{"formula": "low-density non-crystalline InGaZnO4 (mass density 5.24 g/cm³)", "case": "Ga atom (bonded to 5 O; 3.59 Å from the defect) at interstitial H (charge -1; as a hydroxyl; nearest metals Zn at 2.4 Å, In at 2.7 Å, Zn at 2.8 Å, In at 2.9 Å and In at 2.9 Å)", "xc": "HSE06 on r2SCAN geometries", "remark": "such values missed their lab check; a learned potential made the glass; it may ionize in a larger cell; metals trap two of the electrons, and in HSE06 such forms are almost never as stable as charge +1", "⁷¹Ga C_Q [MHz]": 13.5}